Calculated properties

- bare (010) face of beta-Ga2O3, Si atom (in H8NSi3; bonded to 2 H and N, and to O of the surface) of reacted trisilylamine (split into H8NSi3 (on Ga and O) and H (on Ga)), coverage 0.73 per nm²: HSE06 ΔSCF on r2SCAN+rVV10 geometries (remark: not checked against measurements; the surface is metastable, as it has a lower form; other products may be lower) Si 2p3/2 CLS (reference: Si bonded to 3 H and N in SiH3(NSi2H6) gas) 0.84 eV
- zircon-type ZrSiO4, complex of an oxygen vacancy defect and a lanthanum-for-zirconium substitution (Vac_O–La_Zr), charge -2, spin 1/2, about Cs symmetry, nucleus: O with 1 Si at 1.62 Å, 1 Zr at 2.10 Å and 1 La at 2.47 Å, 5.19 Å from the atom with the most spin, mean of 2 alike: r2SCAN on HSE06 geometries ¹⁷O nuclear quadrupole coupling e²Qq/h -3.59 MHz, atomic spin population (Voronoi partitioning) 0.018 electrons
- gaseous TaO(OMe)2, name: dimethoxooxotantalum: G0W0@ωB97X-D3(BJ)//ωB97X-D3(BJ) (remark: not checked against measurements) binding energy of occupied level 1, counted from the highest, with levels of like energy grouped 7.8 eV, binding energy of occupied level 2, counted from the highest, with levels of like energy grouped 11.1 eV, binding energy of occupied level 3, counted from the highest, with levels of like energy grouped 11.2 eV, binding energy of occupied level 4, counted from the highest, with levels of like energy grouped 11.8 eV, binding energy of occupied level 5, counted from the highest, with levels of like energy grouped 12.5 eV, binding energy of occupied level 6, counted from the highest, with levels of like energy grouped 15.9 eV
- low-density non-crystalline InGaZnO4 (mass density 5.24 g/cm³), In atom (bonded to 5 O; 3.69 Å from the defect) at interstitial H (charge +1; as a hydroxyl; nearest metals Ga at 2.4 Å, Ga at 2.6 Å, In at 2.8 Å, In at 3.1 Å and Zn at 3.3 Å): r²SCAN (remark: such values missed their lab check, which had only other elements; a learned potential made the glass; includes a lasting rearrangement of the glass) ¹¹⁵In NQCC (C_Q) -237 MHz, electric-field-gradient (EFG) asymmetry η 0.52
- zirconium disilicide (space group Cmcm), V_Si–Ar complex, the lowest of the inequivalent Si sites, Ar next to 12 Si and 4 Zr: r²SCAN lowest of the three local vibrational mode energies of Ar (host atoms fixed) 10 meV, Ar LVM energy (middle of 3 modes, fixed host) 23 meV, highest vibrational mode energy ħω of Ar (host atoms fixed) 26 meV
- bare MgO (100) substrate, intact adsorbed HfCp(NMe2)3, coverage 0.71 per nm²: r2SCAN on r2SCAN+rVV10 geometries adsorbate-induced VL shift vs. the surface before adsorption -0.57 eV
- cyclo[CH2CH2CH2CH2CH2] adsorbed on Rh(100): RPBE//rev-vdW-DF2 (remark: the same calculation in rev-vdW-DF2 missed its lab check) chemisorption or physisorption energy (negative if bound) 0.30 eV, formation energy relative to CH4(g) and H2(g) 4.41 eV
- diamond-cubic Ge (space group Fd-3m), C on Ge's site next to a vacancy of Ge, at the measured lattice, charge -3, C3v symmetry, atom: the defect's C, with 3 Ge as neighbours: r²SCAN (remark: a nearby empty level may soften the modes too much) highest local vibrational mode (LVM) frequency with only this atom allowed to move 613 cm^-1, middle principal Einstein frequency of the atom with the rest of the lattice held fixed 612 cm^-1, lowest vibrational wavenumber from the single-atom partial Hessian (all other atoms frozen) 270 cm^-1
- gallium monoarsenide, complex of a zinc-for-gallium substitution and an arsenic-on-gallium antisite (Zn_Ga–As_Ga), in its lowest form at each charge: r²SCAN minimum eigenvalue of the elastic dipole tensor P(q = -1), electron chemical potential at the VBM (positive for a defect that expands the host) 2.0 eV, intermediate principal component of the defect elastic dipole in charge state -1, Fermi energy at the valence-band maximum, positive for a defect that expands the host 5.5 eV, most positive principal value of the elastic dipole tensor for charge state -1, Fermi level pinned at the VBM (positive for an expansive defect) 5.9 eV
- cristobalite-like germanium(IV) selenide (space group I-42d), rhodium-for-germanium substitution (Rh_Ge): HSE06 (remark: less sure for a partly filled d or f shell; the host's gap may be too narrow) (1+/0) thermodynamic transition level above the valence band edge 0.40 eV, donor ionization energy (1+/0) 2.05 eV, acceptor ionization energy (0/1-) 0.99 eV, (0/1-) thermodynamic transition level below the conduction band edge 1.46 eV, (1-/3-) thermodynamic transition level above the valence band edge 2.01 eV, (1-/3-) thermodynamic transition level below the conduction band edge 0.44 eV
- gas-phase oxidative addition Rh(MeCp) + CH3OH → RhH(CH3O)(MeCp): r2SCAN-D4//ωB97X-D3(BJ) (remark: the same calculation in ωB97M-V missed its lab check on activation energies) Δ‡H at 298 K (singlet PES, referenced to separated reactants) -47.9 kJ/mol
- hydroxylated monoclinic ZrO2(001) surface with a bridging OH density of 7.5 nm⁻², reaction O-Hf(NMe2)3* + H2O → O-Hf(NMe2)2(OH)* + HNMe2 (co-reactant's ligand exchange; following O-H* + Hf(NMe2)4 → O-Hf(NMe2)3* + HNMe2; the grafted Hf is bonded to two O and one OH of the surface), 1.07 nm² cell: ωB97M-V//r2SCAN+rVV10 (remark: r2SCAN+rVV10 missed its lab check on barriers; the path ends above the lowest product, and the step's own rise may be far lower) energetic span of the reaction path, desorption included (largest rise from any state to a later one) 1.11 eV
- non-crystalline ZrF4, reaction Zr* + 4 F* + pyridine(g) → Zr vacancy + ZrF4(py)(g) (py = pyridine) at a top Zr atom (originally bonded to 6 F), 1.39 nm² cell: RPBE//r2SCAN+rVV10 (remark: not checked against measurements; one site of one small amorphous model) overall reaction energy, normalized per atom removed 0.69 eV
- gaseous CuClBr, name: bromochlorocopper: PBE0-D3(BJ)//ωB97X-D3(BJ) (remark: the double hybrid and the other functionals disagree) adiabatic EA 3.94 eV
- Si(111), with one CH3 on each top Si atom, surface Si atom (bonded to C and 2 Si, and to O of the adsorbate; 1.8 Å below the adsorbate-free surface's top heavy atom; one of 2 alike) beside reacted RuO4 (split into HORu (with H from the slab, on C) and 3 × O (on Si)), coverage 0.87 per nm²: HSE06 ΔSCF on r2SCAN+rVV10 geometries (remark: its lab check passed, but had no case like this; other products may be lower) BE(Si 2p3/2) relative to E_vac of the surface prior to adsorption (single-line experimental calibration) 103.83 eV, Si 2p3/2 binding energy shift relative to the substrate peak 0.68 eV
- quartz (silicon(IV) oxide) (space group P3_221), complex of a zirconium-for-silicon substitution and a boron-for-silicon substitution (Zr_Si–B_Si), charge 0, spin 1/2, about C1 symmetry, nucleus: Si with 4 O at 1.61 to 1.63 Å, 3.9 Å from the atom with the most spin: HSE06 (remark: the isotropic part lacks core polarization) smallest-magnitude principal value of the ²⁹Si hyperfine tensor 1.13 MHz, ²⁹Si A-tensor principal component of second-largest magnitude 1.60 MHz, largest-magnitude principal value of the ²⁹Si hyperfine tensor 1.63 MHz
- indium monophosphide, copper-for-indium substitution (Cu_In), net spin 2 μB at charge 0 and 1 μB at charge -1: r²SCAN (remark: from an extrapolated curve; such barriers missed their lab check, and real ones can be far lower) classical e⁻ capture barrier (CCD curve crossing, q_initial = 0) 1.71 eV, classical hole capture barrier at charge -1 from the configuration coordinate diagram 0.12 eV
- amorphous Si3N4 with 4.3 NH2 and 4.3 NH per nm², reaction NH2* + H2S → SH* + NH3 (surface group's replacement), 1.16 nm² cell: HSE06-D3(BJ)//r2SCAN+rVV10 (remark: not checked against measurements; its edge-sharing tetrahedra may be unusually reactive; one patch of a glass that a learned potential made) ΔE_rxn (separated reactants → separated products) -0.15 eV
- aniline adsorbed on zinc-blende ZnS(110), with one H2S for each top Zn, a third of them split into SH and H, coverage 0.82 per nm², reacted: its N on 1 Zn, H2S came loose from the slab, and in the surface 1 S-Zn bond opened: HSE06-D3//r2SCAN+rVV10 (remark: not checked against measurements; other products may be lower) energy of reactive adsorption from the gas phase, negative for exothermic adsorption -0.89 eV
- dissociation of adsorbed H2 into 2 adsorbed H on Al-terminated Al3Ta(110) precovered with C at 10.0 atoms/nm², 1.4 nm² cell: r2SCAN+rVV10//rev-vdW-DF2 (remark: the same calculation in rev-vdW-DF2 missed its lab check on clean surfaces' barriers; the surface itself rearranges; counts from the reactant's rearranged layer; may include a further rebuilding of the surface; a lower path may have been missed) energy of the activated complex relative to the reactant in the gas phase 0.28 eV
- Al/Rh-terminated RhAl(110) precovered with 5.9 Al(CH3) per nm², with a further Al(CH3) adsorbed, 1.01 nm² cell: rev-vdW-DF2 (remark: this method missed its lab check on clean surfaces) formation energy E_f with respect to solid aluminum and gaseous CH4 and H2 -0.01 eV, change in adsorbate binding energy from the clean surface (positive = weakened, negative = strengthened) 0.94 eV
- GaP (F-43m) with Sn on 6.25% of the Ga sites (1.5×10²¹ cm⁻³), periodic array of neutral dopants, at the undoped r2SCAN lattice, no spin-orbit coupling: LAK on r2SCAN geometries (remark: not checked against measurements) free-electron density normalized to the dopant density (n/N_dop) 1
- GaSb (space group F-43m), in compression along [100], other stresses relaxed: r²SCAN true compressive stress at 0.8% compression 0.50 GPa, true compressive stress at 2% compression 1.25 GPa, true compressive stress at 4% compression 2.40 GPa, true compressive stress at 6% compression 3.42 GPa, true compressive stress at 8% compression 4.37 GPa, true compressive stress at 10% compression 5.10 GPa
- the reaction Ni(CH2CHCH2)2* → Ni(CH2CHCH2)(CH2CHCH)* + H* on Al/Ni-terminated NiAl(110) precovered with 12.8 Al per nm², 0.94 nm² cell: optB88-vdW//rev-vdW-DF2 (remark: the same calculation in rev-vdW-DF2 missed its lab check on clean surfaces' barriers; the surface itself rearranges; it binds differently on the clean surface) change in apparent activation energy relative to the clean surface, both measured from the gas phase -0.86 eV
- Co_i in amorphous Al2SiO5, mean over cells' lowest sites: PBEsol on r2SCAN geometries (remark: not checked against measurements; a learned potential made the glass; charge or spin leaves the guest in some cells; this method may prefer other sites; inside a band) (3+/2+) thermodynamic transition level above the valence band edge -0.53 eV
- Ru2Al3 (space group I4/mmm), copper diffusing by the vacancy mechanism, on Al's site, paired with a vacancy of Al: optB86b-vdW on r2SCAN geometries (remark: the same calculation in r2SCAN missed its lab check; an upper bound) activation energy of diffusion at a fixed vacancy concentration 0.79 eV
- BAs (F-43m) with Te on 3.12% of the As sites (1.1×10²¹ cm⁻³), periodic array of neutral dopants, at the undoped r2SCAN lattice, no spin-orbit coupling: TASK on r2SCAN geometries (remark: the same calculation in HSE06 missed its lab check) Fermi level position with respect to the valence band edge (E_F − E_v) 1.827 eV, optical effective mass of electrons m*_opt 0.351 mₑ, ħω_p 2.12 eV
- one added water molecule (whole or as two hydroxyls) in amorphous In-Ga-Zn oxide (In:Ga:Zn = 1:1:4), at a site beside a void where it rests at charge 0 as two hydroxyls, with O bonded to Zn at 2.06 Å, Zn at 2.14 Å, In at 2.20 Å, and O bonded to Zn at 2.06 Å, In at 2.20 Å: HSE06 (relaxed in HSE06) (remark: a learned potential made the glass; not checked against measurements, and a related check on crystals missed; one site in one model; includes a lasting rearrangement of the glass) E(2 OH) − E(intact molecule) -1.32 eV
- hafnium(IV) oxide (space group Pca2_1), complex of an yttrium-for-hafnium substitution and an aluminum-for-hafnium substitution (Y_Hf–Al_Hf), in its lowest form at each charge: r²SCAN (remark: not checked against measurements) minimum eigenvalue of the elastic dipole tensor P(q = -2), electron chemical potential at the VBM (positive for a defect that expands the host) 0.9 eV, intermediate principal component of the defect elastic dipole in charge state -2, Fermi energy at the valence-band maximum, positive for a defect that expands the host 4.0 eV, most positive principal value of the elastic dipole tensor for charge state -2, Fermi level pinned at the VBM (positive for an expansive defect) 16.4 eV
- N at the fcc Cu Σ7 (321)[-111] symmetric tilt GB, one solute atom per 0.96 nm²: r²SCAN (remark: only its sign was checked against measurements) free-surface minus interface segregation energy per solute atom (Rice-Wang, negative = embrittling), with the solute at its as-cleaved surface site -0.37 eV, change in work of separation per unit area (solute left in its as-cleaved position) -0.06 J m-2
- RuSi (space group Pm-3m), Sb migration by the vacancy mechanism, on Si's site, paired with a vacancy of Si: r²SCAN (remark: this method missed its lab check) activation energy of diffusion at a fixed vacancy concentration 2.26 eV
- (001)Si/Si3N4 structure, N atom (bonded to 3 Si at 1.76 to 1.82 Å; 3.6 Å from the defect's centre; 0.3 Å into the amorphous Si3N4 from the interface) at an N vacancy with added H (charge 0; 0.3 Å into the amorphous Si3N4 from the interface) in a stack: r2SCAN ΔSCF on HSE06 geometries (remark: atoms' shifts narrowly missed their lab check; one small model of the interface; atoms move off their sites) N 1s core-level shift with respect to the mean binding energy in the interior of a-Si3N4 without the defect 0.05 eV